Simulation summary

In3AlN4 (P3m1) / PET-OMAD-S (machine-learned potential) / K0 143 GPa